Computed values

Crystal	Functional	Remark	Shortest Hf–N bond length between adsorbate and surface [Å]	d_min(Hf_ads-Hf_surf) [Å]	Shortest C–Hf bond length between adsorbate and surface [Å]	Shortest N–Hf bond length between adsorbate and surface [Å]	d_max(C-C) within the adsorbate [Å]	Longest Hf-C bond length in the adsorbate [Å]
Hf(MeCp)2N adsorbed on Hf/N-terminated HfN(100)	rev-vdW-DF2	an adsorbate's ring lies on the surface, and has nearly left its metal	2.23	3.01	2.40	1.99	1.51	2.60